* AlNiCoTi (space group #47): DFT (PBEsol) atomic volume 12.2 Å3/atom
* ordered In0.5Ga0.5As0.5Sb0.5 (space group #9): HSE06 hybrid DFT calculated Eg^dir 0.508 eV
* wurtzite ZnSe (space group #186), uniaxial strain ε = +3% along [1-100]: GLLB-SC calculated Eg^dir 2.179 eV [measured: unstrained ZnSe (wurtzite, P63mc): band gap 2.8 eV (0 K, direct)]
* RhTiZr (space group #129): HSE03 density of states within about 0.2 eV of the Fermi energy 0.425 states/eV per atom
* Ru2CuAl3 (space group Cmmm): HSE06 hybrid DFT atomic volume 13.1 Å3/atom
* Zn3Cu2Pt (space group #123): r2SCAN meta-GGA (remark: without LO-TO splitting) highest-frequency Γ mode without LO–TO splitting 210 1/cm
* 2H-SnS2: r2SCAN+D3(BJ) density 4.397 g/cc, average nearest-neighbor distance 2.569 Å, unit-cell edge length a 3.659 Å, lattice constant c 5.955 Å, average distance between Sn and its 6 nearest neighbours 2.569 Å [measured: density 4.5 g/cm³ (288 to 298 K), a = 3.62, c = 5.85 Å (CdI2 type)]
* Ni4W (space group #87), uniaxial strain ε = +1.2% along [110]: HSE06 hybrid DFT density of states within about 0.2 eV of the Fermi energy 0.508 states/eV per atom, E_strain 1.144 meV per atom, σ_uniaxial (tensile > 0) 2.771 GPa
* GaLi2Rh (space group #123): RPA@r2SCAN heat of formation -0.38 eV per atom
* Ti2AgAs3 (space group #115): DFT (PBEsol) frequency of the lowest Γ-point optical mode (negative values denote imaginary frequencies) 65.08 1/cm
* NiSnO3 (space group R-3), -1.5% uniaxial strain along [11-20]: HSE06 hybrid DFT atomic volume 11.0 Å3/atom
* LaBa2SbO6 (space group #148): r2SCAN meta-GGA density 6.486 g/cc, average nearest-neighbor distance 2.192 Å, unit-cell edge length a 6.140 Å, lattice constant c 14.85 Å, average Sb-site bond length (6 nearest neighbors) 1.999 Å